First-principles data

a free-standing (010) film of 6 cation layers cut from polar orthorhombic (Pca21) ZrO2, polar axis c, with 1 HF taken up on each face per 27 Å² cell by HSE06 on r2SCAN+rVV10 geometries (remark: not checked against measurements) → E_surf (mean of both faces, relative to the crystal and free HF at 0 K) 0.4 J/m^2, E_form from bulk monoclinic P21/c and free molecular HF at 0 K 186.6 meV per cation, E_rel of the parent crystal (reference: bulk monoclinic P21/c) 62.7 meV per cation, average adsorption energy E_ads per HF molecule, referenced to the clean slab (negative if favourable) -2.177 eV
vacuum-separated Hf0.5Zr0.5O2 (-101) slab containing 8 cation layers and constructed from the monoclinic structure (space group P21/c), Hf and Zr in alternate planes, with 3 HF taken up on each face per 35 Å² cell by r2SCAN on r2SCAN+rVV10 geometries (remark: not checked against measurements) → E_surf (mean of both faces, relative to the crystal and free HF at 0 K) -1.0 J/m^2, E_form from bulk monoclinic P21/c and free molecular HF at 0 K -282.0 meV per cation, average adsorption energy E_ads per HF molecule, referenced to the clean slab (negative if favourable) -1.866 eV
freestanding nanosheet of polar Pmn2_1-phase HfO2 with (110) faces and 5 cation layers, indexed on a 3.4 × 5.1 × 3.8 Å cell, at +1.5% biaxial strain, bare by PBEsol on r2SCAN+rVV10 geometries (remark: not checked against measurements) → E_surf (mean of both faces, relative to the equally strained crystal) 1.4 J/m^2, E − E_bulk(monoclinic P21/c, unstrained) 552.3 meV per cation, E_rel of the parent bulk at equal strain (ref. unstrained bulk m-phase, P21/c) 130.8 meV per cation, magnitude of the vacuum-level step across the film 0.01 eV
substrate-free film of 9 cation planes cut parallel to (210) from a halite-type MgO crystal (Fm-3m), bare by r2SCAN on r2SCAN+rVV10 geometries (remark: not checked against measurements) → E_surf (mean of both faces) 1.9 J/m^2, energy relative to the bulk rock salt (Fm-3m) phase 506.7 meV per cation, magnitude of the vacuum-level step across the film 0.00 eV
cobalt disilicide (space group Fm-3m), (111) surface plane, outer planes as cut: Si/Si/Co/Si at depths of 0.0/1.5/2.3/3.1 Å by r2SCAN+rVV10//rev-vdW-DF2 (remark: not checked against measurements) → E_surf (at mid-range chemical potentials) 2.4 J/m^2
(001)-cut slab of θ-Al2O3 (C2/m) with 5 cationic layers and vacuum on both sides, indexed on a 11.8 × 2.9 × 5.6 Å cell, bare by LDA on r2SCAN+rVV10 geometries (remark: not checked against measurements) → E_surf (mean of both faces) 2.3 J/m^2, energy relative to the bulk α (corundum, R-3c) phase 612.0 meV per cation, energy of the crystal that it was cut from relative to the bulk α (corundum, R-3c) phase 127.8 meV per cation, magnitude of the vacuum-level step across the film 0.32 eV
unsupported ultrathin film of rutile-phase TiO2 (P42/mnm) consisting of 10 cation planes parallel to (100), bare by PBEsol on r2SCAN+rVV10 geometries (remark: not checked against measurements) → E_surf (mean of both faces) 0.8 J/m^2, magnitude of the vacuum-level step across the film 0.03 eV
ruthenium aluminide (space group Pm-3m), (401) surface plane, unreconstructed, vicinal to Al-ended (100), lowest-energy edge termination in PBEsol at midway chemical potentials, whose least coordinated atom is Al with 6 neighbours, with 0.5 more Al atoms per period than the crystal and its terraces would have by RPBE on rescaled PBEsol geometries (remark: not checked against measurements) → E_surf (chemical potentials midway between the pure elements' limits) 1.5 J/m^2
Al (space group Fm-3m), (3 -1 1) surface, unreconstructed, vicinal to (100) by RPBE on rescaled PBEsol geometries (remark: not checked against measurements) → E_surf 0.9 J/m^2